Calculated properties

* I4/mmm WSi2(101) on F-43m ZrCoBi(110): r2SCAN+rVV10 shortest film–substrate distance 2.20 Å, interface dipole Δ 1.23 eV